Calculated properties

Q: What does HSE06 give for tetragonal Ag2ZnGeTe4 (space group No. 121)?
A: The calculated bandgap energy is 0.34 eV.